Within DFT (PBEsol), Ba8 Bi4 Ca1 N4 Sr3 [I4/mmm, #139] is found to have a formation energy of -0.88 eV per atom.